First-principles data

Within rev-vdW-DF2, the decomposition of surface-bound CH2CH2I to surface-bound C2H4 and iodine adatom on Ir(111) is found to have a C-I distance in the transition state (breaking bond) of 2.62 Å, a magnitude of the transition state's imaginary frequency (rigid slab) of 150 cm-1, a net Bader charge on the adsorbate in the transition state of 0.13 e and a zero-point correction to the forward barrier of -0.07 eV.